First-principles data

DFT (r2SCAN) gives Ti8Cd4N7 in P4mm an elongation of the Wulff shape of 1, a flatness of the equilibrium crystal habit of 4.36, a percentage of total facet area from the dominant form in the equilibrium morphology of 69 % and a surface energy weighted by Wulff facet area fractions of 0.58 J m-2.
r2SCAN+DMFT at 600 K with a fixed double counting predicts that AlMn3B4 in Pmmm (double counting: fixed, kelvin: 600) has a magnetic-ion contribution to the states at the poorer edge of the DMFT gap (0 if there is no gap or a wide band sets it) of 0.00 %.
DFT (r2SCAN) predicts that Hf3B2Te in P63/mmc (remark: with most of the surface rearranged) has a surface energy weighted by Wulff facet area fractions of 1.42 J m-2, a percentage of total facet area from the dominant form in the equilibrium morphology of 39 %, a flatness of the equilibrium crystal habit of 1.76, an elongation of the Wulff shape of 1, a particle sphericity from the Wulff construction of 0.89 and a formation energy ΔEf for a 5 nm crystallite of -0.551 eV/atom.
DFT (r2SCAN) gives CdZnSn2O6 in R3 a shear modulus of 48 GPa and an elastic modulus of 131 GPa.
r2SCANh gives Ta7Li4PoO22 in P1 a volume per atom of 12 Å³/atom.
r2SCAN+rVV10 predicts that MnRhBi3 in Cmmm has a volume per atom of 25 Å³/atom.
DFT (r2SCAN) gives CuPd7O12 in P2/m a highest magnetic moment on any atom of 0.37 μ_B, a μ_0M_s of 0.03 T and an absolute DOS spin polarization at EF of 6 %.
r2SCANh predicts that scandium sesquiselenide in Fddd has a net magnetic moment μ of 0.0 μB/atom.
DFT (r2SCAN) predicts that ordered Zr0.5Ti0.5O2 in P2/c has a ρ_calc of 4.37 g/cc, an energy relative to the most stable decomposition products of 50 meV/atom and an atomization energy per atom of 7.11 eV/atom. In the lab, Zr0.5Ti0.5O2 (orthorhombic, Pbcn) shows a density of 5.15 g/cm³ (theoretical density from unit cell).
r2SCAN+U predicts that Cs8Mo3O16As in P-1 (remark: the magnetic order is undecided) has a highest magnetic moment on any atom of 0.44 μ_B, a μ_0M_s of 0.02 T and an energy change from FM to the most stable non-FM ordering of 0.0 meV per magnetic atom.
G0W0@HSE06 (with r2SCAN's spin-orbit coupling added) predicts that MgRb2Cl4 in I4/mmm (start: HSE06) has a min. Eg^dir (G0W0+SOC, HSE06 start) of 8.50 eV and a smallest vertical gap relative to the band gap Eg, both from HSE06-based G₀W₀ with spin-orbit effects included of 0.21 eV.
DFT (r2SCAN) gives Al2Ru2CoTi in P-3m1 a charge-current spin polarization Pj (majority spin positive) of 0.00 %, a smallest principal plasma frequency of 3.32 eV, a free-carrier plasma frequency along the direction where it is highest of 4.07 eV, a resistivity × mean free path (ρλ) of 15.8 10⁻¹⁶ Ω m², a minimum ρλ over the transport axes of 13.9 10⁻¹⁶ Ω m² and a ρλ along the worst axis of 22.1 10⁻¹⁶ Ω m².
r2SCAN+rVV10 predicts that Ta3Sr2Fr2O10 in I4/mmm has an E_f of -3.1 eV/atom.
RPA, on RPBE's structures gives the (10-10) surface of NiIrSn2 in P-3m1 (sites: 1) an adsorption energy ΔE_ads of H at the random-phase approximation (RPA) level of -0.73 eV.
DFT (r2SCAN) predicts that GaCoTh in C2/m has a shear modulus of 47.9 GPa and an elastic modulus of 125 GPa.
DFT (r2SCAN) predicts that Pd2Co in P-3m1 has a volume per atom of 14 Å³/atom.